DFT results

formula	space group	system	method	remark	result	measured
rhombohedral Au6Co	R-3m	-	PET-OMat-S (machine-learned potential)	-	isotropic shear modulus μ (Hill approximation) 6.61 GPa; E_VRH 19.51 GPa; elastic constant C11 162.1 GPa; elastic constant C12 139.0 GPa; elastic constant C13 113.9 GPa; elastic constant C33 147.4 GPa	-
tetragonal NbZr2HfO8	I4/mmm	-	MACE-MPA-0 (machine-learned potential)	-	isotropic shear modulus μ (Hill approximation) 92.23 GPa; E_VRH 245.8 GPa; elastic constant C11 534.7 GPa; elastic constant C12 100.5 GPa; elastic constant C13 98.29 GPa; elastic constant C33 540.5 GPa	-
tetragonal Hf2GeSiO8	I-4	-	SevenNet-0 (machine-learned potential)	-	isotropic shear modulus μ (Hill approximation) 91.12 GPa; E_VRH 241.0 GPa; elastic constant C11 398.5 GPa; elastic constant C12 182.1 GPa; elastic constant C13 142.4 GPa; elastic constant C33 324.9 GPa	-
BaYNaSe3	Cmcm	-	MACE-MPA-0 (machine-learned potential)	-	isotropic shear modulus μ (Hill approximation) 18.70 GPa; E_VRH 48.26 GPa; Poisson's ratio (Hill) 0.290; speed of sound (longitudinal, polycrystalline) 3.682 km s⁻¹; transverse sound velocity v_t of the polycrystalline aggregate 2.001 km s⁻¹; elastic Debye temperature θ_D 216.8 K	-
tetragonal SnZnRb2Te4	I-42m	using the Rb2CdSnTe4 cell parameters	DFT (PBEsol)	-	isotropic shear modulus μ (Hill approximation) 8.55 GPa; E_VRH 21.73 GPa; elastic constant C11 28.17 GPa; elastic constant C12 10.04 GPa; elastic constant C13 5.23 GPa	-
tetragonal NiCoFe2	P4/mmm	-	MACE-MPA-0 (machine-learned potential)	-	isotropic shear modulus μ (Hill approximation) 59.95 GPa; E_VRH 162.0 GPa; elastic constant C11 208.2 GPa; elastic constant C12 182.8 GPa; elastic constant C13 162.4 GPa; elastic constant C33 205.2 GPa	-
rhombohedral PdCo4Fe2	R3m	-	EAM (force field)	-	isotropic shear modulus μ (Hill approximation) 50.08 GPa; E_VRH 135.6 GPa; elastic constant C11 248.4 GPa; elastic constant C12 117.2 GPa; elastic constant C13 94.87 GPa; elastic constant C33 274.9 GPa	-
rhombohedral NiBaSe2O8	R-3	-	SevenNet-0 (machine-learned potential)	-	isotropic shear modulus μ (Hill approximation) 23.88 GPa; E_VRH 61.35 GPa; elastic constant C11 98.01 GPa; elastic constant C12 38.78 GPa; elastic constant C13 30.81 GPa; elastic constant C33 53.45 GPa	-
tetragonal Pt3OsY2Si4	P-4m2	-	SevenNet-l3i5 (machine-learned potential)	-	isotropic shear modulus μ (Hill approximation) 42.74 GPa; E_VRH 118.2 GPa; elastic constant C11 221.8 GPa; elastic constant C12 122.6 GPa; elastic constant C13 147.9 GPa; elastic constant C33 241.0 GPa	-
hexagonal InCuAgY3Al3	P-6	-	PET-MAD-S 1.6 (machine-learned potential)	-	isotropic shear modulus μ (Hill approximation) 45.33 GPa; E_VRH 113.8 GPa; elastic constant C11 128.6 GPa; elastic constant C12 51.84 GPa; elastic constant C13 55.52 GPa; elastic constant C33 113.6 GPa	-
tetragonal LiAg2SbSe4	I-42m	-	DFT (PBEsol)	-	isotropic shear modulus μ (Hill approximation) 9.89 GPa; E_VRH 27.35 GPa; elastic constant C11 43.22 GPa; elastic constant C12 33.43 GPa; elastic constant C13 36.43 GPa; elastic constant C33 52.55 GPa	-
monoclinic ordered Ta0.5Nb0.5C	P2/m	ordered, space group P2/m	PET-MAD-S 1.6 (machine-learned potential)	-	isotropic shear modulus μ (Hill approximation) 131.3 GPa; E_VRH 331.7 GPa; Poisson's ratio (Hill) 0.263; speed of sound (longitudinal, polycrystalline) 6.086 km s⁻¹; transverse sound velocity v_t of the polycrystalline aggregate 3.451 km s⁻¹; elastic Debye temperature θ_D 510.4 K	-
V2FeIr3	Cmmm	-	PET-OMat-S (machine-learned potential)	-	isotropic shear modulus μ (Hill approximation) 139.7 GPa; E_VRH 346.9 GPa; Poisson's ratio (Hill) 0.242; speed of sound (longitudinal, polycrystalline) 5.191 km s⁻¹; transverse sound velocity v_t of the polycrystalline aggregate 3.030 km s⁻¹; elastic Debye temperature θ_D 421.7 K	-
tetragonal Cd2GaFe3	P4/mmm	-	MACE-MPA-0 (machine-learned potential)	-	isotropic shear modulus μ (Hill approximation) 48.12 GPa; E_VRH 127.0 GPa; elastic constant C11 191.9 GPa; elastic constant C12 63.45 GPa; elastic constant C13 96.76 GPa; elastic constant C33 155.5 GPa	-
orthorhombic AlCu6Ti5	Immm	-	MACE-MPA-0 (machine-learned potential)	-	isotropic shear modulus μ (Hill approximation) 26.94 GPa; E_VRH 75.11 GPa; Poisson's ratio (Hill) 0.394; speed of sound (longitudinal, polycrystalline) 4.953 km s⁻¹; transverse sound velocity v_t of the polycrystalline aggregate 2.071 km s⁻¹; elastic Debye temperature θ_D 287.6 K	-
TiFe2Ga	Fm-3m	-	DFT (PBEsol)	doubtful: the cell is unstable against strain in DFT	isotropic shear modulus μ (Hill approximation) 111.0 GPa; E_VRH 283.5 GPa; elastic constant C11 325.4 GPa; elastic constant C12 154.1 GPa; elastic constant C44 132.1 GPa; Poisson's ratio (Hill) 0.276	-
KYO2	P63/mmc	at 10 GPa	PET-MAD-S 1.6 (machine-learned potential)	-	isotropic shear modulus μ (Hill approximation) 64.48 GPa; E_VRH 164.0 GPa; elastic constant C11 238.4 GPa; elastic constant C12 81.20 GPa; elastic constant C13 66.13 GPa; elastic constant C33 183.8 GPa	-
hexagonal LuCaRbF6	P-6	-	DFT (r2SCAN)	-	isotropic shear modulus μ (Hill approximation) 37.34 GPa; E_VRH 97.06 GPa; Poisson's ratio (Hill) 0.300; speed of sound (longitudinal, polycrystalline) 4.811 km s⁻¹; transverse sound velocity v_t of the polycrystalline aggregate 2.573 km s⁻¹	-
rhombohedral ZnCd3STe3	R3m	-	Stillinger-Weber (force field)	-	isotropic shear modulus μ (Hill approximation) 22.99 GPa; E_VRH 59.58 GPa; elastic constant C11 82.34 GPa; elastic constant C12 33.61 GPa; elastic constant C13 30.56 GPa; elastic constant C33 83.95 GPa	-
orthorhombic HgGeS	Pmn21	-	DFT (PBEsol)	-	isotropic shear modulus μ (Hill approximation) 9.63 GPa; E_VRH 25.21 GPa; Poisson's ratio (Hill) 0.309; speed of sound (longitudinal, polycrystalline) 2.176 km s⁻¹; transverse sound velocity v_t of the polycrystalline aggregate 1.145 km s⁻¹; elastic Debye temperature θ_D 134.0 K	-
tetragonal ordered Mg0.5Cd0.5Se	P4/mmm	-	DFT (r2SCAN)	-	isotropic shear modulus μ (Hill approximation) 38.66 GPa; E_VRH 97.66 GPa; elastic constant C11 120.5 GPa; elastic constant C12 43.13 GPa; elastic constant C13 42.47 GPa; elastic constant C33 121.3 GPa	-
trigonal Al6CuRu3	P3m1	-	MACE-MPA-0 (machine-learned potential)	-	isotropic shear modulus μ (Hill approximation) 62.82 GPa; E_VRH 162.7 GPa; elastic constant C11 218.6 GPa; elastic constant C12 97.86 GPa; elastic constant C13 74.36 GPa; elastic constant C33 262.2 GPa	-
trigonal Hg4Mg2SSe5	P3m1	-	PET-MAD-S 1.6+D3(BJ) (machine-learned potential)	-	isotropic shear modulus μ (Hill approximation) 14.63 GPa; E_VRH 39.98 GPa; elastic constant C11 69.40 GPa; elastic constant C12 42.30 GPa; elastic constant C13 36.03 GPa; elastic constant C33 82.17 GPa	-
In2SnP	P63/mmc	-	MACE-MPA-0 (machine-learned potential)	-	isotropic shear modulus μ (Hill approximation) 14.89 GPa; E_VRH 40.37 GPa; elastic constant C11 65.30 GPa; elastic constant C12 39.37 GPa; elastic constant C13 35.63 GPa; elastic constant C33 67.22 GPa	-
orthorhombic PdLi2Sr	Cmcm	-	MACE-MPA-0 (machine-learned potential)	-	isotropic shear modulus μ (Hill approximation) 14.67 GPa; E_VRH 37.05 GPa; Poisson's ratio (Hill) 0.262; speed of sound (longitudinal, polycrystalline) 3.571 km s⁻¹; transverse sound velocity v_t of the polycrystalline aggregate 2.027 km s⁻¹; elastic Debye temperature θ_D 232.1 K	-
Mo2Co5Ru	Amm2	-	SevenNet-l3i5 (machine-learned potential)	-	isotropic shear modulus μ (Hill approximation) 76.08 GPa; E_VRH 206.8 GPa; Poisson's ratio (Hill) 0.359; speed of sound (longitudinal, polycrystalline) 5.881 km s⁻¹; transverse sound velocity v_t of the polycrystalline aggregate 2.758 km s⁻¹; elastic Debye temperature θ_D 401.6 K	-
triclinic C20H8F2Mn2O8S2	P-1	-	r2SCAN+rVV10	-	isotropic shear modulus μ (Hill approximation) 3.92 GPa; E_VRH 10.55 GPa; Poisson's ratio (Hill) 0.347	-
monoclinic Bi6PtFe	C2/m	-	PET-OMat-S (machine-learned potential)	-	isotropic shear modulus μ (Hill approximation) 26.87 GPa; E_VRH 68.27 GPa; Poisson's ratio (Hill) 0.270; speed of sound (longitudinal, polycrystalline) 2.821 km s⁻¹; transverse sound velocity v_t of the polycrystalline aggregate 1.583 km s⁻¹; elastic Debye temperature θ_D 170.4 K	-
cubic ordered Ge0.5Sn2.5N4	F-43m	-	PET-OMAD-S (machine-learned potential)	-	isotropic shear modulus μ (Hill approximation) 108.1 GPa; E_VRH 270.4 GPa; elastic constant C11 281.8 GPa; elastic constant C12 129.6 GPa; elastic constant C44 136.8 GPa; Poisson's ratio (Hill) 0.250	-
tetragonal FeSc2Mg	P4/mmm	-	HSE12s	doubtful: differences from other cells or methods may come from unequal k-meshes, smearings or other settings	isotropic shear modulus μ (Hill approximation) 62.92 GPa; E_VRH 146.4 GPa; elastic constant C11 185.4 GPa; elastic constant C12 12.98 GPa; elastic constant C13 42.43 GPa; elastic constant C33 100.0 GPa	-
orthorhombic NiCoNb	Cmcm	-	MACE-MPA-0 (machine-learned potential)	-	isotropic shear modulus μ (Hill approximation) 75.92 GPa; E_VRH 204.6 GPa; Poisson's ratio (Hill) 0.348; speed of sound (longitudinal, polycrystalline) 6.059 km s⁻¹; transverse sound velocity v_t of the polycrystalline aggregate 2.927 km s⁻¹; elastic Debye temperature θ_D 415.0 K	-
CO2	P42/mnm	-	optB88-vdW	-	isotropic shear modulus μ (Hill approximation) 4.52 GPa; E_VRH 11.89 GPa; elastic constant C11 11.37 GPa; elastic constant C12 9.74 GPa; elastic constant C13 9.67 GPa	CO2 (solid, Pa-3): Young's modulus 13.12 GPa (80 K)